First-principles data

Ca2CdO3 (Immm) by r²SCAN -> Voigt–Reuss–Hill shear modulus 69.39 GPa, isotropic Young's modulus in the Voigt–Reuss–Hill (VRH) scheme 175.8 GPa, ν (Hill average) 0.267, polycrystalline longitudinal elastic wave velocity v_l 6.642 km/s, transverse acoustic velocity v_T in polycrystalline form 3.747 km/s
Ru2NiSnSi2 (P4/mmm), at the lattice parameters of Ru2NiGeSi2 by HSE (remark: doubtful: a control may not isolate what it is meant to, or may not be quite as described) -> Voigt–Reuss–Hill shear modulus 86.52 GPa, isotropic Young's modulus in the Voigt–Reuss–Hill (VRH) scheme 238.1 GPa, elastic stiffness coefficient c11 479.0 GPa, elastic stiffness coefficient c12 196.4 GPa, elastic stiffness coefficient c13 268.2 GPa, elastic stiffness coefficient c33 461.4 GPa
BaCu2O4 (I41/a) by MACE-MPA-0 (machine-learned potential) -> Voigt–Reuss–Hill shear modulus 29.93 GPa, isotropic Young's modulus in the Voigt–Reuss–Hill (VRH) scheme 80.98 GPa, elastic stiffness coefficient c11 124.4 GPa, elastic stiffness coefficient c12 64.19 GPa, elastic stiffness coefficient c13 66.17 GPa, elastic stiffness coefficient c33 202.8 GPa
Co7Cu (Imm2) by MACE-MPA-0 (machine-learned potential) -> Voigt–Reuss–Hill shear modulus 83.68 GPa, isotropic Young's modulus in the Voigt–Reuss–Hill (VRH) scheme 218.4 GPa, ν (Hill average) 0.305, polycrystalline longitudinal elastic wave velocity v_l 5.763 km/s, transverse acoustic velocity v_T in polycrystalline form 3.053 km/s, θ_D from elastic constants 456.7 K
HgCd3S4 (R3m) by Stillinger-Weber (force field) -> Voigt–Reuss–Hill shear modulus 36.66 GPa, isotropic Young's modulus in the Voigt–Reuss–Hill (VRH) scheme 92.07 GPa, elastic stiffness coefficient c11 115.0 GPa, elastic stiffness coefficient c12 38.08 GPa, elastic stiffness coefficient c13 35.14 GPa, elastic stiffness coefficient c33 119.2 GPa
HgAlSbSe (R3m) by PET-OMat-S (machine-learned potential) -> Voigt–Reuss–Hill shear modulus 20.38 GPa, isotropic Young's modulus in the Voigt–Reuss–Hill (VRH) scheme 52.61 GPa, elastic stiffness coefficient c11 69.08 GPa, elastic stiffness coefficient c12 26.40 GPa, elastic stiffness coefficient c13 25.26 GPa, elastic stiffness coefficient c33 86.37 GPa
Nb6PdGa (P-3) by MACE-MPA-0 (machine-learned potential) -> Voigt–Reuss–Hill shear modulus 65.90 GPa, isotropic Young's modulus in the Voigt–Reuss–Hill (VRH) scheme 172.1 GPa, highest Γ-point phonon frequency of the simulation cell 184.2 cm^-1, relative energy vs. Pm-3 ordering -11.51 meV per atom, ν (Hill average) 0.306, polycrystalline longitudinal elastic wave velocity v_l 5.205 km/s
RuFeNi4 (Pmmm) by SevenNet-0 (machine-learned potential) -> Voigt–Reuss–Hill shear modulus 57.48 GPa, isotropic Young's modulus in the Voigt–Reuss–Hill (VRH) scheme 158.9 GPa, ν (Hill average) 0.382, polycrystalline longitudinal elastic wave velocity v_l 5.672 km/s, transverse acoustic velocity v_T in polycrystalline form 2.478 km/s, θ_D from elastic constants 368.3 K
Au3CuInBi (P3m1) by PET-OMat-S (machine-learned potential) (remark: doubtful: it relaxed to a cell whose proportions differ from the given one's by over 8%) -> Voigt–Reuss–Hill shear modulus 9.96 GPa, isotropic Young's modulus in the Voigt–Reuss–Hill (VRH) scheme 28.31 GPa, elastic stiffness coefficient c11 110.7 GPa, elastic stiffness coefficient c12 63.25 GPa, elastic stiffness coefficient c13 69.09 GPa, elastic stiffness coefficient c33 58.60 GPa
PtAg3 (I4/mmm) by PET-OMAD-S (machine-learned potential) -> Voigt–Reuss–Hill shear modulus 42.74 GPa, isotropic Young's modulus in the Voigt–Reuss–Hill (VRH) scheme 116.6 GPa, elastic stiffness coefficient c11 181.2 GPa, elastic stiffness coefficient c12 114.8 GPa, elastic stiffness coefficient c13 130.2 GPa, elastic stiffness coefficient c33 175.1 GPa
Cd2CuC10N4O8H14Cl4 (P-1) by PET-OMat-S (machine-learned potential) -> Voigt–Reuss–Hill shear modulus 6.39 GPa, isotropic Young's modulus in the Voigt–Reuss–Hill (VRH) scheme 16.82 GPa, ν (Hill average) 0.316, polycrystalline longitudinal elastic wave velocity v_l 3.292 km/s, transverse acoustic velocity v_T in polycrystalline form 1.709 km/s, θ_D from elastic constants 240.9 K
ScTi5Fe4Cu2 (I4/mmm) by MACE-MPA-0 (machine-learned potential) -> Voigt–Reuss–Hill shear modulus 57.24 GPa, isotropic Young's modulus in the Voigt–Reuss–Hill (VRH) scheme 151.0 GPa, elastic stiffness coefficient c11 218.9 GPa, elastic stiffness coefficient c12 92.78 GPa, elastic stiffness coefficient c13 108.0 GPa, elastic stiffness coefficient c33 198.6 GPa